Simulation summary

RhCp(cod)/H2 thermal ALD process for Rh on Rh(100), doses: 10 Pa for 2 s then 100 Pa for 10 s, with 5 s purges, cod: 1,5-cyclooctadiene; a mean-field microkinetic model on rev-vdW-DF2 (worse than guessing on published processes) (remark: this model missed its lab check; the model has no sink for the precursor's carbon, so any that stays limits growth; no growth of Rh, with solid C favoured; that may be false, as this functional puts deposition too far uphill); net growth per cycle of rhodium at a deposition temperature of 200 °C: 0.00 atoms/nm²
MgZnO2 (Pmc21) with 12.5% of the Zn sites occupied by Ga (2.6×10²¹ cm⁻³), ordered alloy, periodically repeated neutral dopants, lattice constants fixed at the undoped r2SCAN values, no SOC; LAK on r²SCAN geometries (remark: not checked against measurements); Fermi energy measured from the bottom of the conduction band in the dopant-free host with as many added electrons and a uniform neutralizing background: 1.561 eV
bare GeO2(110) in the rutile structure, ordered monolayer of the phosphonic acid C8H19O3P (R-PO(OH)2 → RPO3H* + H*, R = octyl, H* on a surface anion); r²SCAN+rVV10 on rev-vdW-DF2 geometries (remark: this kind of calculation missed its lab check; sensitive to the slab's thickness; at one density or more, not every molecule is bonded to the surface; at one density or more, a proton has passed between the heads, so the equation gives their average form); molecular areal density of lowest energy per molecule (candidates 2.8, 3.74 and 4.2): 2.80 molecules/nm²
shorted FeCAP made of (111)-oriented Pca21 ZrO2 and Ru(0001) electrodes, 6 cation planes thick, hcp Ru strained to fit the film, abrupt single-domain model, polarization counted from cubic fluorite, with 1 O removed for each outermost cation at its top interface, polarized toward the top interface, at the interface that the polarization points away from; r²SCAN+rVV10 (remark: not checked against measurements); area-normalised count of contacts from film oxygen to electrode ruthenium: 10.9 per nm²; smallest interatomic separation between film-side O and electrode-side Ru: 1.98 angstrom; average O–Ru contact length (O in the film, Ru in the electrode): 2.18 angstrom; area-normalised count of contacts from film zirconium to electrode ruthenium: 32.8 per nm²; smallest interatomic separation between film-side Zr and electrode-side Ru: 2.91 angstrom; average Zr–Ru contact length (Zr in the film, Ru in the electrode): 3.42 angstrom